Simulation summary

diamond cubic Si, substitutional beryllium atom (Be$_{Si}$), total magnetic moment 0 μB for q = 0 and 1 μB for q = -1
functional: HISS
remark: the spin is unsure; a lower electronic state was found; from an extrapolated curve; such barriers missed their lab check, and real ones can be far lower
classical hole-capture energy barrier from the crossing of the configuration-coordinate curves, initial charge -1: 0.00 eV

wurtzite GaN in P6$_{3}$mc, missing nitrogen atom (v$_{N}$), total magnetic moment 0 μB for q = +1 and 1 μB for q = 0
functional: DFT-r2SCAN
remark: one charge would lose its carrier to a band; such barriers missed their lab check, and real ones can be far lower
classical barrier for electron capture at charge state +1 (configuration-coordinate diagram): 0.21 eV
classical hole-capture energy barrier from the crossing of the configuration-coordinate curves, initial charge 0: 1.12 eV

β-Si3N4 in P63/m, Re on Si's site, net spin 1 μB at charge -4 and 2 μB at charge -5, in a metastable form at charge -5
functional: DD-r²SCAN
remark: one charge is never the lowest (negative U); an unsure charge correction; such barriers missed their lab check, and real ones can be far lower
classical barrier for electron capture at charge state -4 (configuration-coordinate diagram): 0.08 eV
ΔE$_{b}$ for e⁻ capture (Marcus), initial charge state -4: 0.05 eV

alpha-quartz SiO$_{2}$ in P3$_{2}$21, substitutional lead on the silicon site (Pb$_{Si}$), total magnetic moment 0 μB for q = 0 and 1 μB for q = -1
functional: DFT-HSE06
remark: such barriers missed their lab check, and real ones can be far lower
classical barrier for electron capture at charge state 0 (configuration-coordinate diagram): 1.31 eV
ΔE$_{b}$ for e⁻ capture (Marcus), initial charge state 0: 0.48 eV
Marcus barrier for valence-band hole capture by the -1 charge state: 1.90 eV

m-HfO$_{2}$, substitutional titanium on the hafnium site (Ti$_{Hf}$), total magnetic moment 1 μB for q = -1 and 2 μB for q = -2
functional: DFT-r2SCAN
remark: such barriers missed their lab check, and real ones can be far lower
classical barrier for electron capture at charge state -1 (configuration-coordinate diagram): 0.10 eV

HfZrO4 in Pc, Ga on Hf's site, net spin 1 μB at charge -2 and 0 μB at charge -3
functional: DD-r²SCAN
remark: one charge is never the lowest (negative U); the same atoms are lower as another defect; a lower electronic state was found; such barriers missed their lab check, and real ones can be far lower
classical barrier for electron capture at charge state -2 (configuration-coordinate diagram): 0.08 eV
ΔE$_{b}$ for e⁻ capture (Marcus), initial charge state -2: 0.10 eV

4H-SiC, substitutional tantalum on the silicon site (Ta$_{Si}$), k configuration on the Si sublattice, M(q = 0) = 1 μ_B, M(q = -1) = 2 μ_B
functional: DFT-HSE06
remark: such barriers missed their lab check, and real ones can be far lower
classical barrier for electron capture at charge state 0 (configuration-coordinate diagram): 0.08 eV
ΔE$_{b}$ for e⁻ capture (Marcus), initial charge state 0: 0.08 eV

alpha-Al2O3 in R-3c, Pd on Al's site, net spin 1 μB at charge 0 and 2 μB at charge -1
functional: HISS
remark: such barriers missed their lab check, and real ones can be far lower
classical barrier for electron capture at charge state 0 (configuration-coordinate diagram): 2.15 eV
ΔE$_{b}$ for e⁻ capture (Marcus), initial charge state 0: 2.44 eV
Marcus barrier for valence-band hole capture by the -1 charge state: 0.92 eV

wurtzite AlN in P6$_{3}$mc, substitutional zirconium on the aluminum site (Zr$_{Al}$), total magnetic moment 1 μB for q = 0 and 2 μB for q = -1
functional: DD-r²SCAN
remark: such barriers missed their lab check, and real ones can be far lower
classical barrier for electron capture at charge state 0 (configuration-coordinate diagram): 0.01 eV
ΔE$_{b}$ for e⁻ capture (Marcus), initial charge state 0: 0.00 eV

zinc-blende Si$_{0.5}$Ge$_{0.5}$ in F-43m, substitutional manganese on the silicon site (Mn$_{Si}$), ordered compound, not a random alloy, M$_{tot}$(q = +1) = 2 μB, M$_{tot}$(q = 0) = 3 μB
functional: HISS
remark: may be a broken-symmetry spin state; from an extrapolated curve; such barriers missed their lab check, and real ones can be far lower
classical barrier for electron capture at charge state +1 (configuration-coordinate diagram): 2.20 eV
classical hole-capture energy barrier from the crossing of the configuration-coordinate curves, initial charge 0: 0.02 eV

diamond-cubic Ge in Fd-3m, interstitial Mn, net spin 5 μB at charge +2 and 4 μB at charge +1
functional: DFT-r2SCAN
remark: the carrier changes its orbital on the way; such barriers missed their lab check, and real ones can be far lower
classical hole-capture energy barrier from the crossing of the configuration-coordinate curves, initial charge +1: 0.05 eV

A-type La$_{2}$O$_{3}$, missing oxygen atom (v$_{O}$), O sublattice position coordinated by 4 La atoms, mean separation 2.39 Å, total spin magnetization 0 μB (charge state +2), 1 μB (charge state +1), metastable state of the +1 defect
functional: DFT-r2SCAN
remark: from an extrapolated curve; such barriers missed their lab check, and real ones can be far lower
classical barrier for electron capture at charge state +2 (configuration-coordinate diagram): 0.01 eV